We ran r²SCAN+rVV10 on ordered Mg$_{0.25}$Cd$_{0.75}$Te (#38) and found that its formation energy per atom is -0.64 eV atom⁻¹.

When O9 Pr2 Ti3 (#165) (ion: Pr, by: vacancy, directions: 1) is calculated with r²SCAN (on a learned potential's structures, which DFT didn't relax again where its forces were small, with any size correction from that potential's own relaxations), the E$_m$(V_Pr) along the lowest-barrier path is 4.75 eV.

When the (0001) surface of Pt3B (P6322) is calculated with RPBE, the surface energy is 1.14 J/m2.

We ran r²SCAN on Al5 Cu1 Ti2 (#123) and found that its computed E$_{gap}$ is 0.00 eV.

We ran r²SCAN on zinc molybdenum oxide (#63) and found that its mean specific surface energy of the Wulff polyhedron is 0.42 J/m2, its fraction of the Wulff shape covered by the predominant {hkl} family is 50 %, its flatness of the Wulff construction is 1.44, its Wulff shape elongation is 1.35, its ECS sphericity is 0.86 and its formation energy of a 5 nm nanoparticle is -1.920 eV atom⁻¹.

When P3 Rb1 Th2 (#194) is calculated with HSEsol, the computed smallest direct gap is 1.39 eV, the computed band gap with SOC is 1.24 eV, the density is 6.10 g/cm^3 and the ΔE vs. competing phases is 118 meV atom⁻¹.

When Cu1 Ni2 S3 (#160) is calculated with r²SCAN, the density is 5.14 g/cm^3, the ΔE vs. competing phases is 68 meV atom⁻¹, the cohesive energy (E$_{coh}$) is 4.02 eV atom⁻¹ and the total DOS at the Fermi energy is 0.42 per eV per atom.

When Ca1 F4 La1 O4 P1 Zn1 (#5) is calculated with r²SCAN, the net magnetic moment μ is 0.00 μ_B/atom.

We ran r²SCAN+rVV10 on Ca3 Mg2 Te5 (#194) and found that its net magnetic moment μ is 0.00 μ_B/atom.

We ran r²SCAN with independent particles and HSE06's gap, at 589 nm on ordered In$_{1.5}$Al$_{0.5}$O$_3$ (#148) (gap: HSE06, wavelength: 589, thickness: 500) and found that its refractive index at 589 nm (for photon energies below the direct gap) is 1.97 and its birefringence Δn at 589 nm for a photon energy below the direct gap is 0.016.

We ran r²SCAN on F36 Na11 Rb1 Rh6 (#143) and found that its bulk elastic modulus is 34 GPa.

When nickel (#194) is calculated with r²SCAN, harmonic, the lowest zone-centre optical mode frequency calculated with r2SCAN (negative if imaginary) is 107 1/cm, the largest vibrational wavenumber at the Brillouin-zone centre (r2SCAN, LO shift omitted) is 294 1/cm, the softest cell-doubling zone-boundary phonon in r2SCAN (imaginary frequencies given as negative) is -146 1/cm, the frequency of the leading phonon instability in r²SCAN (negative, 0 if no mode is unstable) is -146 1/cm and the highest lattice vibrational frequency from the r2SCAN meta-GGA is 307 1/cm.

When 2H-tungsten sulfide selenide is calculated with r²SCAN+rVV10, the density is 8.46 g/cm^3, the ΔE vs. competing phases is 7 meV atom⁻¹ and the cohesive energy (E$_{coh}$) is 5.48 eV atom⁻¹.

We ran r²SCAN on Ir4Si3Te (P21/c) and found that its net magnetic moment μ is 0.00 μ_B/atom.

We ran r²SCAN+rVV10 on the (131) surface of BiIn2O2F5 (Pnma) (remark: perhaps lowered by a distortion) and found that its surface energy is 0.81 J/m2.

When Li1 Sb1 Sr1 (#62) is calculated with the study of doping limits (r²SCAN, against HSE06's band edges), the p-type Fermi-level pinning energy above the valence-band maximum is -0.93 eV and the n-type doping limit below the conduction band minimum is -0.38 eV.

When Au1 Lu1 O2 (#166) is calculated with HSE06, the computed smallest direct gap is 3.55 eV and the computed band gap with SOC is 3.26 eV.

We ran an optimally tuned hybrid with spin-orbit coupling on tetragonal yttrium oxide chloride (#129) and found that its computed E$_{gap}$ is 7.14 eV.

When the Ca2 Sn1 Te3 (01$\bar{1}$2) surface (#164) is calculated with r²SCAN+rVV10, the ionisation energy is 4.35 eV.

When NaBaSnTaO6 (P42/mmc) (ion: Cu, by: interstitial, directions: 1) is calculated with HSE06 (on a learned potential's structures, which DFT didn't relax again where its forces were small, with any size correction from that potential's own relaxations, and in HSE06's lattice), the HSE06-calculated migration energy E$_m$ of Cu_i along the easiest route is 3.62 eV.

We ran r²SCAN on Al2 Fe1 Rh1 (#139) and found that its modulus of elasticity in shear is 94 GPa and its E is 237 GPa.

We ran r²SCAN on Al3 Fe1 Nb2 (#63) and found that its mean formation energy of a set of vacancies is 2.48 eV.

When the Be27 Po1 S26 (11$\bar{2}$0) surface (#160) is calculated with r²SCAN, the ionisation energy is 5.96 eV.

We ran r²SCAN+rVV10 on H2 Sn1 Sr3 (#63) and found that its net magnetic moment μ is 0.00 μ_B/atom.

When As3 Se2 Ta10 (#67) is calculated with r²SCAN+rVV10, the density is 13.44 g/cm^3, the cohesive energy (E$_{coh}$) is 7.01 eV atom⁻¹ and the total DOS at the Fermi energy is 0.34 per eV per atom.

We ran r²SCAN+rVV10 on As1 In3 Te3 (#217) and found that its density is 5.67 g/cm^3, its ΔE vs. competing phases is 22 meV atom⁻¹ and its cohesive energy (E$_{coh}$) is 3.03 eV atom⁻¹.

When BaPtBi (P213) is calculated with r²SCAN, the formation energy per atom is -0.83 eV atom⁻¹.

We ran r²SCAN on Ta2FeCo5Be2 (P4/mbm) and found that its maximum on-site magnetic moment is 3.05 μB, its μ$_{0M}$ is 0.65 T, its absolute DOS spin polarization at E$_F$ is 45 % and its ferromagnetic stabilization energy relative to the lowest competing magnetic order is 21 meV per magnetic atom.

When Br4 Gd1 Na1 (#13) is calculated with r²SCAN, the formation energy per atom is -2.01 eV atom⁻¹.

We ran PBEsol on the F1 Na1 O6 Sr6 (1$\bar{1}$1) surface (#1) and found that its surface energy is 0.70 J/m2.

When Lu2 Mo1 O6 (#150) is calculated with r²SCAN+U, the modulus of elasticity in shear is 51.4 GPa and the E is 136 GPa.

When the Ag13 Zn2 (201) surface (#2) is calculated with r²SCAN, the E$_{vac}$ − E$_F$ is 4.19 eV.